According to r2SCAN meta-GGA, interstitial N in Ba3SrAl8 in Pmm2 has a binding energy of a single interstitial N atom of 1.76 eV, a relaxation volume of one N interstitial of 11.8 Å3 and a Δμ_tot of the cell upon incorporation of a single N atom of 0.00 Bohr magnetons.

At the r2SCAN meta-GGA level, a nitrogen interstitial (N(i)) in triclinic Ca46Sc3Al17 in No. 1 shows a binding energy of a single interstitial N atom of 4.12 eV, a relaxation volume of one N interstitial of -3.0 Å3 and a Δμ_tot of the cell upon incorporation of a single N atom of 0.72 Bohr magnetons.

According to r2SCAN meta-GGA, a nitrogen interstitial (N(i)) in monoclinic Y4Mg3Si2 in No. 10 has a binding energy of a single interstitial N atom of 3.69 eV, a relaxation volume of one N interstitial of 0.3 Å3 and a Δμ_tot of the cell upon incorporation of a single N atom of -0.94 Bohr magnetons.

According to r2SCAN meta-GGA, a nitrogen interstitial (N(i)) in tetragonal LuScAl in No. 99 has a binding energy of a single interstitial N atom of 3.87 eV, a relaxation volume of one N interstitial of -3.1 Å3 and a Δμ_tot of the cell upon incorporation of a single N atom of 2.84 Bohr magnetons.

According to r2SCAN meta-GGA, interstitial N in La2PtGe in P21/m (remark: in a cell of 16 atoms) has a binding energy of a single interstitial N atom of 1.14 eV and a relaxation volume of one N interstitial of 11.0 Å3.

At the r2SCAN meta-GGA level, a nitrogen interstitial (N(i)) in cubic Ni20GaGe2B6 in No. 225 shows a binding energy of a single interstitial N atom of -1.74 eV, a relaxation volume of one N interstitial of 8.4 Å3 and a Δμ_tot of the cell upon incorporation of a single N atom of 0.00 Bohr magnetons.

At the r2SCAN meta-GGA level, a nitrogen interstitial (N(i)) in cubic Hf6Pd7Al16 in No. 225 shows a binding energy of a single interstitial N atom of 3.41 eV, a relaxation volume of one N interstitial of -2.7 Å3 and a Δμ_tot of the cell upon incorporation of a single N atom of 0.00 Bohr magnetons.